compound & symmetry & case & method & remark & result \\
\hline
TaInS2 & P-6m2 & (11-20) surface, 4.9 Å film & PBEsol & - & mean distance to the nearest neighbour 2.584 Å; distance between the film's outermost nuclei 3.430 Å; shortest distance between two atoms 2.340 Å \\
tetragonal CoNi3 & I4/mmm & - & MEAM (force field) & - & lowest optical phonon at the zone centre (negative if imaginary) 221.3 cm⁻¹ \\
Al2Cu & - & (100) film, about 13 Å thick, with Ni for the outermost Cu & PBE & - & mean distance to the nearest neighbour 2.554 Å; height between the outermost atoms 11.31 Å; distance from a replaced site to the nearest atom of the rest of the film 2.475 Å \\
In4Ga2SeS5 & - & sheet & PBE+D3 & - & computed band gap 1.67 eV \\
rhombohedral ordered LiTa0.5Nb0.5O3 & R3 & - & WC & - & computed band gap 3.34 eV \\
MnSe & - & (001) film, about 8 Å thick & PBE & not the ground state & net moment 2.35 μB/atom \\
hexagonal K2RbTi3P3Br6 & P-62m & - & SevenNet-l3i5 (machine-learned potential) & - & shear modulus (Hill average) 10.18 GPa; Young's modulus (Hill average) 27.93 GPa; highest zone-centre vibration of the computed cell 309.2 cm⁻¹; energy of mixing from RbTiPBr2 and KTiPBr2 in the P-6m2 structure 0.906 meV/atom; Poisson's ratio (Hill average) 0.372 \\
(11-20)-oriented trigonal ordered Cd0.5Hg0.5Te surface & P3m1 & film thickness 7.0 Å & PBE & - & computed band gap 1.38 eV \\